compound; symmetry; case; expt.; functional; remark; result
FeCo2PtN; P4/mmm; -; -; TM; -; "density of states within about 0.2 eV of the Fermi level 0.592 states/eV per atom; spin polarisation near the Fermi level -59.68 %; largest spin moment on one atom 2.742 μB"
LaNiCuSi2; I-4m2; -; -; DFT-LDA; -; density of states within about 0.2 eV of the Fermi level 0.416 states/eV per atom
AgSn2; Fm-3m; -1.6% biaxial strain in the (111) plane; -; WC; -; density of states within about 0.2 eV of the Fermi level 0.457 states/eV per atom
ordered In0.5Al0.5Ge; P4/mmm; on the lattice of InAlSn2; -; r2SCAN-L; -; "density of states within about 0.2 eV of the Fermi level 0.453 states/eV per atom; mean Fermi velocity 8.725 10⁵ m/s"
HfZr2Ru3; P4/mmm; -3% uniaxial strain along [001]; -; r2SCAN+rVV10; -; density of states within about 0.2 eV of the Fermi level 0.257 states/eV per atom
Mg2Si3; Pnnm; -; -; r2SCAN meta-GGA; doubtful; density of states within about 0.2 eV of the Fermi level 0.431 states/eV per atom
corundum vanadium(III) oxide; -; +1% biaxial strain in the (11-20) plane; unstrained V2O3 (R-3c): ordered moment = 1.2 μB (for V); r2SCAN meta-GGA; -; "density of states within about 0.2 eV of the Fermi level 0.466 states/eV per atom; spin polarisation near the Fermi level 100 %; largest spin moment on one atom 1.652 μB"
YbNi4Cd; F-43m; -3% biaxial strain in the (111) plane; -; rev-vdW-DF2; -; "density of states within about 0.2 eV of the Fermi level 1.144 states/eV per atom; energy relative to the unstrained cell 21.06 meV/atom; mean in-plane stress, positive in tension -8.546 GPa"
Sc2AsSe; P63/mmc; on the lattice of Sc2AsTe; -; AM05; -; density of states within about 0.2 eV of the Fermi level 0.567 states/eV per atom
iron tetranitride (FeN4); P-1; -3% biaxial strain in the (001) plane; -; vdW-DF; -; "density of states within about 0.2 eV of the Fermi level 0.330 states/eV per atom; spin polarisation near the Fermi level -45.01 %; largest spin moment on one atom 0.115 μB; energy relative to the unstrained cell 25.96 meV/atom; mean in-plane stress, positive in tension -18.36 GPa"
HfNb3P4; Pm-3m; -; -; r2SCAN+rVV10+SOC; doubtful; density of states within about 0.2 eV of the Fermi level 0.737 states/eV per atom
LaNiGa3; I-4m2; -; -; DFT (PBEsol); -; density of states within about 0.2 eV of the Fermi level 0.510 states/eV per atom